Crystal	Symmetry	System	Method	Remark	Electron affinity [eV]
lead mercury telluride (Pb5HgTe6)	C2/m	(0 1 0) face, film thickness 20.3 Å	HSE06	-	4.30
cadmium manganese oxide (Cd2Mn3O8)	C2/m	(1 1 0) face, film thickness 15.1 Å	HISS	not the ground state	4.25